Relaxed structures from a DFT study of these cases:
- C on O's site with added H near the interface of amorphous HfO2 on amorphous In3GaZn2O8
- C on O's site near the interface of amorphous HfO2 on amorphous In3GaZn2O8

They can include metastable forms and reference structures, such as a clean host or a free molecule. Learned potentials proposed many of the starting structures, and made any amorphous part.

A periodic cell (CGa10HHf40In30O159Zn20, charge +1), relaxed in r2SCAN:
261
Lattice="11 0 0 0 11 0 0 0 26.6804" pbc="T T T"
O 4.309 5.8 0.323
In 1.643 9.312 0.302
O 4.881 10.965 0.529
Ga 0.803 4.12 0.725
O 3.399 8.311 0.716
O 10.374 5.47 0.831
Zn 4.849 1.798 1.035
In 9.62 1.865 0.957
O 0.192 7.894 1.162
O 6.971 5.458 1.364
O 7.478 9.682 1.418
Zn 6.851 7.581 1.604
Zn 5.716 4.11 1.948
O 1.833 5.154 1.884
In 9.619 9.404 1.861
O 0.452 2.719 1.953
O 0.746 10.285 1.977
In 3.564 6.485 2.102
In 4.599 9.575 2.073
Zn 7.198 0.471 2.15
In 8.765 5.255 2.341
O 8.71 7.462 2.278
O 3.423 2.208 2.35
Ga 0.625 6.487 2.362
O 9.247 0.428 2.48
In 1.697 1.088 2.467
O 6.229 2.25 2.505
O 8.992 3.204 2.769
O 5.229 7.683 2.787
O 2.026 7.372 3.216
O 4.627 5.024 3.329
O 3.071 10.557 3.287
O 5.78 10.715 3.441
O 10.484 5.786 3.63
Zn 3.295 3.669 3.684
Zn 4.525 1.12 3.806
In 1.503 9.238 3.782
Zn 7.535 2.5 3.94
In 10.846 3.591 3.987
O 10.281 9.196 4.059
O 7.794 5.549 4.303
O 0.651 1.488 4.375
In 9.899 0.301 4.539
In 9.034 7.383 4.465
In 5.719 6.493 4.611
O 7.905 0.734 4.885
O 1.756 3.959 4.943
O 7.113 8.055 4.909
O 3.96 2.379 5.099
In 6.535 9.942 5.241
O 6.98 3.074 5.723
O 9.708 3.792 5.72
O 3.835 6.864 5.691
O 1.631 8.734 5.783
Ga 7.948 4.643 5.964
In 2.036 2.072 6.109
O 4.658 9.622 6.237
In 2.505 5.413 6.279
O 6.183 5.458 6.408
O 9.682 7.633 6.446
Zn 10.877 9.085 6.426
H 2.127 10.52 6.445
Zn 5.14 3.284 6.486
Ga 3.29 8.407 6.545
O 10.293 10.879 6.553
In 7.595 1.38 6.934
O 7.364 10.303 7.106
C 2.42 0.236 7.205
O 5.498 1.45 7.343
O 3.664 4.143 7.443
Ga 4.351 0.02 7.463
O 0.906 5.683 7.49
In 10.525 4.093 7.671
O 8.583 5.189 7.717
O 0.848 2.518 7.949
Zn 6.107 6.262 8.047
Ga 9.021 6.979 7.971
O 8.993 2.324 8.133
O 2.844 8.098 8.327
O 1.591 0.026 8.384
In 10.469 0.748 8.402
O 7.445 7.586 8.763
Zn 1.419 6.821 8.974
In 7.018 9.736 9.019
O 6.158 3.645 9.056
O 4.781 10.349 9.196
O 10.316 7.054 9.32
Zn 5.602 1.687 9.376
Zn 1.952 1.932 9.484
In 4.199 4.38 9.475
O 9.352 9.98 9.514
In 8.078 3.605 9.647
O 7.223 0.757 9.674
In 2.727 9.735 9.693
O 3.856 2.339 9.831
O 10.128 4.289 9.835
O 5.275 6.301 9.78
O 2.585 5.705 10.228
Ga 10.344 8.739 10.416
O 10.533 1.176 10.455
O 1.203 8.316 10.582
Ga 9.814 5.92 10.824
O 2.357 0.383 10.926
In 7.013 7.072 10.938
O 6.547 9.094 11.011
In 3.854 7.093 11.135
In 8.616 0.555 11.159
O 1.641 2.953 11.236
O 8.03 5.284 11.162
O 9.108 7.684 11.441
O 8.479 2.68 11.611
In 10.594 3.02 11.571
O 3.639 9.069 11.58
Ga 5.201 10.104 11.721
Zn 0.76 0.377 11.922
In 3.579 1.904 11.921
O 4.061 4.087 12.024
In 2.031 4.791 12.112
O 5.436 0.883 12.209
O 10.89 5.276 12.199
O 10.748 9.721 12.196
O 5.482 6.728 12.522
In 1.343 8.374 12.781
Zn 8.074 4.133 12.873
O 8.015 10.694 12.938
O 2.616 6.642 13.085
O 10.805 1.543 13.158
Ga 5.033 5.05 13.221
In 9.129 8.845 13.246
O 2.662 1.038 13.621
O 5.243 9.837 13.68
O 6.421 4.022 13.761
O 10.739 7.509 13.884
O 1.256 3.952 13.964
Zn 5.876 7.997 14.013
O 7.728 7.711 14.132
Hf 6.405 0.435 14.228
O 9.211 4.551 14.387
Hf 10.974 5.585 14.386
Zn 3.394 10.397 14.365
O 2.289 8.772 14.637
Zn 9.842 0.73 14.725
Hf 1.226 2.059 14.695
O 4.342 5.302 14.939
O 5.214 1.915 15.081
Hf 3.159 7.003 15.337
O 8.131 0.385 15.363
O 0.537 10.937 15.359
Zn 8.299 6.688 15.597
O 10.473 2.415 15.685
O 4.915 7.972 15.679
Hf 5.836 3.883 15.757
O 1.505 5.932 15.806
O 2.493 2.388 16.23
O 10.009 5.932 16.247
O 5.902 10.76 16.161
O 7.507 2.771 16.329
O 3.146 10.71 16.302
Hf 9.27 3.843 16.431
O 6.955 5.433 16.377
Hf 1.386 9.734 16.684
Hf 4.374 1.196 16.857
O 7.671 7.929 17.055
Hf 5.851 8.934 17.207
Hf 7.828 0.897 17.307
O 4.703 3.397 17.335
O 2.534 7.835 17.254
O 10.828 8.28 17.358
O 0.168 4.111 17.584
O 9.526 10.675 17.643
Hf 0.679 6.413 17.655
Hf 2.045 3.311 17.919
O 9.26 2.073 18.23
O 8.639 4.632 18.205
O 5.989 1.272 18.303
Hf 9.076 8.798 18.334
Hf 7.096 6.013 18.355
O 5.336 7.385 18.415
O 4.536 9.912 18.502
O 7.27 10.028 18.504
O 1.32 10.663 18.468
O 3.396 1.874 18.67
O 2.224 5.189 18.691
O 0.921 2.126 19.114
Hf 10.515 0.557 19.229
Hf 5.273 2.992 19.443
Hf 10.079 3.671 19.427
O 5.995 4.819 19.357
Hf 3.633 8.152 19.355
O 10.706 5.868 19.485
O 8.378 7.175 19.483
O 1.514 7.716 19.702
O 10.041 9.481 19.992
Hf 5.949 10.713 20.03
Hf 2.544 0.668 20.096
O 6.863 2.431 20.497
Hf 1.56 5.773 20.619
O 3.649 6.588 20.637
O 4.559 1.037 20.715
O 9.858 1.933 20.692
O 8.752 4.492 20.727
O 2.762 9.696 20.706
O 5.142 9.043 20.875
O 0.675 0.172 20.997
O 0.523 3.987 21.013
O 4.303 3.671 21.126
Hf 9.332 6.337 21.139
Hf 0.744 9.067 21.177
O 7.391 10.675 21.367
O 2.336 1.91 21.722
O 0.146 6.975 21.859
Hf 7.533 3.463 21.992
Hf 0.35 2.127 22.082
O 8.068 7.619 22.06
Hf 4.434 5.477 22.188
O 6.444 5.171 22.353
O 2.299 5.606 22.504
Hf 3.977 9.1 22.566
Hf 8.257 9.53 22.641
Hf 4.191 2.151 22.661
O 2.023 8.544 22.786
O 10.271 9.395 22.792
O 4.216 0.019 23.082
O 8.867 5.367 23.082
O 4.917 7.327 23.188
O 6.237 2.335 23.255
O 8.962 2.582 23.254
O 4.102 4.055 23.627
O 0.609 0.681 23.716
Hf 7.229 6.612 23.739
O 0.495 3.239 23.795
Hf 1.422 6.858 23.783
O 7.262 8.67 24.206
O 8.645 10.902 24.256
Hf 9.782 4.154 24.483
O 3.307 1.867 24.586
Hf 7.568 1.681 24.685
Hf 10.546 10.249 24.693
O 10.965 5.894 24.815
O 3.841 9.128 24.761
O 6.152 0.209 24.987
O 5.771 5.802 24.99
O 2.859 6.276 25.002
Hf 4.113 0.059 25.211
O 0.611 8.46 25.22
Hf 1.221 1.857 25.297
O 8.058 3.526 25.435
O 8.397 6.367 25.472
Hf 3.858 4.34 25.601
Hf 4.527 7.387 25.632
Hf 7.322 9.847 26.047
O 2.29 0.167 26.201
O 10.8 0.578 26.205
O 10.616 3.14 26.179
Zn 6.944 4.863 26.232
Hf 10.102 7.101 26.2
O 9.304 9.097 26.194
O 2.159 3.525 26.263
O 6.09 8.273 26.549
O 5.266 3.332 26.644
O 7.922 0.996 26.661

A periodic cell (CGa10HHf40In30O159Zn20, charge +2, net moment 1 μB), relaxed in r2SCAN:
261
Lattice="11 0 0 0 11 0 0 0 26.6804" pbc="T T T"
O 7.938 1.008 0.021
In 1.777 9.266 0.19
O 4.412 5.765 0.339
O 5.047 0.092 0.53
Ga 0.935 4.118 0.776
O 3.522 8.324 0.765
In 9.688 1.868 0.951
Zn 5.114 1.988 0.953
O 10.609 5.426 0.954
O 0.517 7.809 1.141
O 7.081 5.371 1.45
Zn 7.014 7.509 1.358
O 7.496 9.649 1.402
O 8.96 7.376 1.594
In 9.674 9.447 1.77
O 0.776 10.282 1.824
In 1.992 1.014 1.853
O 0.633 2.647 1.955
O 2.05 5.117 2.031
In 4.824 9.621 1.99
Zn 7.237 0.469 2.064
In 3.748 6.59 2.112
O 3.582 2.329 2.195
In 8.968 5.311 2.346
Ga 0.838 6.511 2.437
O 9.213 0.44 2.497
O 6.351 2.349 2.537
Zn 5.967 4.233 2.473
O 5.492 7.725 2.651
O 9.134 3.233 2.781
O 3.184 10.65 3.05
Zn 3.173 3.892 3.3
O 2.206 7.43 3.413
O 5.849 10.812 3.445
O 4.711 5.212 3.548
Zn 4.588 1.26 3.636
In 1.587 9.397 3.63
O 10.634 5.932 3.699
Zn 7.736 2.396 3.94
O 10.41 9.132 3.86
In 10.974 3.293 3.974
O 0.477 1.226 4.313
O 8.012 5.726 4.285
In 6.052 6.902 4.535
In 9.762 0.041 4.562
In 9.426 7.428 4.648
O 7.604 8.38 4.673
O 1.843 4.006 4.826
O 4.277 2.692 4.868
O 7.897 0.748 5.041
In 6.459 9.969 5.264
O 4.883 8.434 5.486
O 7.066 3.187 5.655
O 9.857 3.697 5.677
O 1.849 9.686 5.744
Zn 5.288 4.069 5.829
Ga 8.193 4.658 5.817
Ga 2.855 2.843 6.033
In 2.162 5.767 6.069
In 1.322 0.87 6.211
O 6.193 5.712 6.231
Ga 3.456 8.958 6.43
O 4.391 10.768 6.402
O 10.072 7.777 6.595
O 10.488 10.851 6.592
In 7.356 1.515 6.999
O 3.595 4.273 7.054
Zn 0.418 9.062 7.09
O 7.054 10.438 7.211
C 4.343 0.649 7.302
O 5.168 1.578 7.448
O 8.693 5.263 7.5
O 0.883 5.354 7.621
In 10.456 3.809 7.752
Ga 9.127 6.991 7.93
H 3.518 0.611 8.021
O 2.744 8.361 7.986
O 0.68 2.001 8.09
O 8.916 2.276 8.083
Zn 6.381 5.98 8.108
In 10.12 0.5 8.597
O 6.243 4.059 8.7
O 7.492 7.526 8.679
In 6.811 9.576 9.045
O 0.411 9.696 8.972
Zn 1.305 6.451 9.138
In 4.227 4.361 9.193
O 10.325 6.996 9.362
O 7.101 1.214 9.63
Zn 1.843 1.999 9.572
O 4.759 10.287 9.62
O 5.154 6.398 9.727
In 2.533 9.547 9.731
O 8.845 9.996 9.657
Zn 5.244 1.219 9.835
O 3.781 2.423 9.831
In 7.867 3.356 9.767
O 9.927 4.162 9.846
O 2.63 5.35 10.162
Ga 10.221 8.782 10.214
O 10.229 1.116 10.576
O 1.597 7.75 10.615
O 2.202 0.36 10.679
Ga 9.676 5.843 10.824
In 6.869 6.99 10.967
In 3.67 6.989 11.13
O 6.527 9.029 11.114
In 8.293 0.53 11.232
O 7.889 5.202 11.17
O 1.465 2.812 11.315
O 9.001 7.618 11.328
Ga 5.04 10 11.647
In 10.412 2.944 11.712
O 3.467 9.016 11.729
Zn 0.629 0.305 11.829
O 8.298 2.637 11.787
O 10.82 9.501 11.93
In 3.44 1.86 11.993
O 5.332 0.832 12.063
In 1.942 4.663 12.119
O 10.791 5.181 12.171
O 3.912 3.917 12.257
O 5.325 6.659 12.535
In 1.356 8.234 12.752
Zn 7.954 4.195 12.942
O 8.006 10.613 13.029
O 2.534 6.464 13.145
In 9.098 8.732 13.115
O 10.724 1.383 13.189
Ga 4.873 5.018 13.316
O 2.514 0.873 13.566
O 5.193 9.829 13.662
O 6.32 4.048 13.826
O 10.682 7.456 13.826
O 1.113 3.837 13.972
Zn 5.825 7.977 13.979
O 7.677 7.632 14.062
Hf 6.345 0.377 14.29
O 9.174 4.506 14.401
Hf 10.936 5.54 14.388
Zn 3.337 10.283 14.356
O 2.218 8.681 14.648
Zn 9.744 0.618 14.747
Hf 1.121 1.941 14.727
O 5.165 1.878 15.09
O 4.281 5.269 15.064
O 8.043 0.333 15.433
Hf 3.113 6.962 15.401
O 0.455 10.861 15.395
Zn 8.252 6.682 15.581
O 10.38 2.333 15.704
O 4.884 7.954 15.67
Hf 5.791 3.861 15.806
O 1.452 5.87 15.817
O 2.43 2.317 16.22
O 9.966 5.911 16.237
O 5.802 10.711 16.165
O 3.08 10.661 16.29
O 7.46 2.748 16.376
Hf 9.229 3.816 16.444
O 6.94 5.404 16.394
Hf 1.335 9.686 16.718
Hf 4.304 1.146 16.859
O 7.646 7.915 17.053
Hf 5.816 8.894 17.208
O 2.486 7.788 17.278
Hf 7.795 0.896 17.363
O 4.603 3.37 17.353
O 10.787 8.245 17.388
O 0.136 4.085 17.577
Hf 0.628 6.366 17.655
O 9.496 10.667 17.682
Hf 2.03 3.291 17.905
O 8.63 4.624 18.221
O 5.938 1.247 18.31
O 9.225 2.063 18.275
Hf 7.082 5.996 18.361
O 5.307 7.362 18.429
Hf 9.041 8.789 18.355
O 4.495 9.888 18.512
O 7.226 10.01 18.512
O 1.282 10.641 18.494
O 3.349 1.835 18.671
O 2.183 5.163 18.703
O 0.89 2.126 19.125
Hf 10.485 0.552 19.256
O 5.977 4.785 19.334
Hf 5.235 2.97 19.445
Hf 10.066 3.668 19.443
Hf 3.618 8.142 19.389
O 10.693 5.861 19.504
O 8.351 7.168 19.494
O 1.516 7.715 19.751
O 10.01 9.466 20.023
Hf 5.907 10.691 20.036
Hf 2.506 0.661 20.108
O 6.838 2.419 20.494
Hf 1.555 5.771 20.64
O 3.651 6.556 20.642
O 4.53 1.037 20.724
O 9.832 1.943 20.729
O 8.74 4.501 20.746
O 2.738 9.705 20.745
O 5.095 9.024 20.903
O 0.645 0.179 21.019
O 0.511 3.989 21.037
O 4.305 3.688 21.138
Hf 9.324 6.349 21.147
Hf 0.725 9.064 21.2
O 7.354 10.664 21.364
O 2.319 1.925 21.719
O 0.134 6.98 21.884
Hf 7.508 3.465 21.979
Hf 0.339 2.149 22.086
O 8.068 7.635 22.078
Hf 4.444 5.499 22.205
O 6.46 5.21 22.376
O 2.298 5.635 22.532
Hf 4.176 2.16 22.646
Hf 3.927 9.14 22.594
Hf 8.259 9.55 22.64
O 1.992 8.561 22.826
O 10.266 9.421 22.806
O 4.24 0.035 23.113
O 8.918 5.406 23.101
O 6.214 2.367 23.259
O 8.906 2.638 23.301
O 4.824 7.384 23.278
O 4.071 4.073 23.614
O 0.646 0.695 23.726
O 0.469 3.269 23.811
Hf 7.322 6.604 23.797
Hf 1.398 6.859 23.823
O 7.347 8.664 24.237
O 8.641 10.949 24.275
O 3.259 1.859 24.55
Hf 9.775 4.226 24.552
Hf 7.532 1.764 24.712
Hf 10.545 10.278 24.685
O 6.173 0.208 24.946
O 10.99 5.912 24.928
O 3.745 9.211 24.874
O 5.811 5.818 24.987
O 2.853 6.305 25.061
Hf 4.167 0.136 25.242
O 0.625 8.508 25.227
Hf 1.215 1.935 25.257
O 8.133 3.535 25.548
O 8.461 6.304 25.519
Hf 3.929 4.343 25.58
Hf 4.538 7.399 25.579
Hf 7.36 9.887 26.016
O 10.863 0.621 26.193
O 5.438 3.182 26.213
O 10.687 3.174 26.226
O 9.371 9.167 26.211
O 2.252 3.522 26.305
Zn 6.858 4.771 26.311
Hf 10.113 7.131 26.368
O 2.408 0.329 26.453
O 6.096 8.324 26.474

A periodic cell (CGa10HHf40In30O159Zn20, charge +5), relaxed in r2SCAN:
261
Lattice="11 0 0 0 11 0 0 0 26.6804" pbc="T T T"
O 5.213 3.352 0.011
In 1.686 9.289 0.19
O 4.304 5.84 0.359
O 5.007 0.045 0.502
Ga 0.806 4.105 0.729
O 3.391 8.297 0.757
In 9.641 1.851 0.923
O 10.472 5.455 0.914
Zn 4.922 1.832 1.156
O 0.331 7.823 1.186
O 6.997 5.446 1.375
Zn 6.88 7.487 1.545
O 7.38 9.684 1.48
In 9.544 9.411 1.78
O 0.624 10.287 1.794
In 1.854 0.99 1.895
O 0.553 2.647 1.904
In 4.79 9.53 1.909
Zn 7.194 0.569 2.011
Zn 5.692 4.164 1.962
O 1.906 5.037 2.03
In 3.597 6.571 2.143
O 8.752 7.412 2.207
In 8.797 5.22 2.337
O 9.217 0.438 2.42
O 6.389 2.359 2.412
Ga 0.658 6.421 2.4
O 3.496 2.122 2.573
O 9.094 3.197 2.785
O 5.304 7.671 2.839
O 3.036 10.414 2.93
Zn 3.006 3.846 3.286
O 4.596 5.008 3.367
O 2.016 7.298 3.394
In 1.394 9.21 3.445
O 5.692 10.806 3.405
O 10.523 5.739 3.68
Zn 4.119 0.789 3.918
Zn 7.56 2.506 3.909
O 10.202 9.167 3.905
In 10.917 3.529 3.951
O 0.592 1.465 4.279
O 7.864 5.542 4.327
In 9.965 0.227 4.43
In 9.136 7.361 4.458
In 5.783 6.419 4.606
O 7.959 0.697 4.795
In 6.785 9.951 4.883
O 1.956 3.68 4.96
O 7.178 8.008 4.979
O 1.333 10.049 5.396
O 7.184 3.059 5.744
O 3.823 6.712 5.727
O 3.57 0.95 5.77
O 9.885 3.752 5.754
Ga 8.145 4.624 5.943
In 1.684 1.722 5.995
O 4.852 9.393 6.219
In 2.693 5.074 6.343
C 1.948 9.656 6.418
O 6.264 5.432 6.457
O 9.704 7.735 6.48
O 10.017 0.296 6.62
Ga 3.272 8.17 6.622
H 5.572 8.967 6.713
In 7.959 1.325 6.857
Zn 5.621 3.475 6.941
Zn 9.405 9.514 7.043
O 7.444 10.135 7.004
Ga 4.581 0.177 7.077
O 5.841 1.458 7.313
O 1.062 5.474 7.493
O 1.88 10.387 7.462
O 3.859 3.954 7.603
In 10.62 3.971 7.734
O 8.682 5.147 7.718
O 1.032 2.262 7.899
Ga 9.11 6.918 7.983
Zn 6.168 6.269 8.093
O 9.123 2.353 8.244
O 3.064 7.847 8.428
In 10.634 0.713 8.669
O 7.505 7.609 8.738
O 4.657 10.427 8.763
O 6.231 3.607 9.023
Zn 1.483 6.641 8.986
In 6.841 9.703 8.95
O 9.825 9.748 9.007
Zn 5.683 1.611 9.327
O 10.425 6.931 9.303
Zn 2.138 2.095 9.516
In 2.739 9.669 9.484
O 7.278 0.613 9.64
In 8.162 3.638 9.663
In 4.322 4.348 9.655
O 5.337 6.292 9.823
O 10.238 4.225 9.885
O 1.555 0.256 9.996
O 4.005 2.218 10.03
O 2.655 5.597 10.241
Ga 10.511 8.689 10.333
O 10.179 1.143 10.633
O 1.346 8.171 10.552
Ga 9.873 5.908 10.825
O 6.456 9.109 10.915
In 7.043 7.107 10.979
O 8.08 5.328 11.121
In 3.805 7.181 11.069
O 1.664 2.836 11.283
O 9.148 7.742 11.324
In 8.299 0.732 11.402
O 3.648 9.258 11.41
O 8.371 2.8 11.683
In 10.561 2.994 11.693
Zn 0.717 0.392 11.799
Ga 5.248 10.08 11.875
O 4.111 4.13 12.048
In 3.803 2.036 12.143
In 2.025 4.761 12.11
O 10.831 9.656 12.088
O 5.591 0.885 12.231
O 10.898 5.245 12.217
O 5.45 6.845 12.498
In 1.354 8.319 12.78
Zn 8.03 4.277 12.916
O 2.672 6.635 12.989
O 7.945 10.559 13.015
O 10.782 1.474 13.184
In 9.183 8.799 13.189
Ga 4.998 5.203 13.26
O 2.579 0.887 13.359
O 5.216 9.83 13.74
O 6.365 4.121 13.757
O 1.264 3.903 13.938
O 10.743 7.469 13.855
O 7.763 7.605 14.019
Zn 5.931 7.996 14.091
Hf 6.412 0.426 14.351
O 9.232 4.505 14.393
Hf 10.98 5.554 14.412
Zn 3.343 10.379 14.382
O 2.293 8.735 14.618
Hf 1.21 1.999 14.689
Zn 9.866 0.68 14.828
O 5.155 1.917 15.032
O 4.311 5.342 14.97
O 8.14 0.38 15.41
Hf 3.159 7.037 15.413
O 0.581 10.921 15.353
Zn 8.291 6.713 15.606
O 10.518 2.415 15.685
O 4.931 7.995 15.714
Hf 5.822 3.906 15.759
O 1.503 5.922 15.805
O 2.496 2.361 16.195
O 9.993 5.931 16.241
O 5.887 10.79 16.213
O 7.476 2.761 16.301
O 3.142 10.708 16.293
Hf 9.253 3.828 16.447
O 6.939 5.448 16.377
Hf 1.384 9.721 16.74
Hf 4.345 1.216 16.876
O 7.661 7.962 17.038
O 4.679 3.404 17.321
O 2.523 7.856 17.262
Hf 5.837 8.948 17.265
Hf 7.807 0.915 17.358
O 10.821 8.284 17.364
O 0.146 4.129 17.577
Hf 0.649 6.4 17.66
O 9.517 10.695 17.652
Hf 2.021 3.32 17.89
O 9.247 2.108 18.206
O 8.624 4.648 18.199
O 5.961 1.294 18.324
Hf 9.067 8.814 18.341
Hf 7.082 6.024 18.363
O 5.331 7.404 18.456
O 4.513 9.935 18.543
O 7.256 10.05 18.536
O 1.316 10.675 18.485
O 3.37 1.894 18.669
O 2.201 5.183 18.692
O 0.901 2.148 19.103
Hf 10.502 0.579 19.236
Hf 10.062 3.698 19.434
O 5.987 4.824 19.358
Hf 3.639 8.175 19.428
Hf 5.243 3.013 19.454
O 10.694 5.885 19.489
O 8.361 7.196 19.483
O 1.523 7.732 19.731
O 10.036 9.495 19.991
Hf 2.523 0.693 20.11
Hf 5.922 10.742 20.065
O 6.835 2.433 20.5
Hf 1.553 5.782 20.626
O 4.527 1.065 20.736
O 9.827 1.957 20.678
O 8.726 4.521 20.735
O 3.643 6.584 20.667
O 2.734 9.726 20.753
O 5.1 9.062 20.925
O 0.648 0.202 21.001
O 0.497 4 21.022
Hf 9.31 6.365 21.142
O 4.306 3.704 21.159
Hf 0.72 9.083 21.186
O 7.358 10.694 21.403
O 2.31 1.947 21.723
O 0.13 6.983 21.869
Hf 7.494 3.484 21.982
Hf 0.32 2.152 22.064
O 8.025 7.621 22.084
Hf 4.419 5.501 22.231
O 6.429 5.211 22.393
O 2.277 5.605 22.525
Hf 3.915 9.154 22.604
Hf 4.159 2.179 22.666
Hf 8.212 9.527 22.658
O 1.974 8.568 22.825
O 10.228 9.406 22.783
O 4.2 0.053 23.121
O 8.872 5.399 23.099
O 8.928 2.606 23.248
O 6.209 2.36 23.263
O 4.804 7.387 23.29
O 0.631 0.673 23.709
O 4.083 4.072 23.665
O 0.455 3.258 23.798
Hf 7.261 6.603 23.788
Hf 1.388 6.854 23.776
O 7.265 8.649 24.271
O 8.626 10.899 24.265
Hf 9.737 4.184 24.498
Hf 7.551 1.686 24.65
O 3.241 1.875 24.586
Hf 10.523 10.271 24.657
O 6.14 0.192 24.931
O 10.959 5.905 24.865
O 3.703 9.216 24.88
O 5.764 5.832 25.018
O 2.814 6.299 25.052
Hf 4.126 0.137 25.245
Hf 1.186 1.923 25.245
O 0.569 8.486 25.228
O 8.034 3.506 25.454
O 8.426 6.315 25.533
Hf 3.842 4.385 25.628
Hf 4.485 7.412 25.599
Hf 7.284 9.866 26.055
O 10.829 0.606 26.157
O 10.593 3.17 26.187
Zn 6.899 4.82 26.243
O 2.159 3.542 26.293
Hf 10.12 7.103 26.262
O 9.28 9.096 26.258
O 2.366 0.347 26.492
O 7.919 0.963 26.643
O 6.005 8.326 26.612
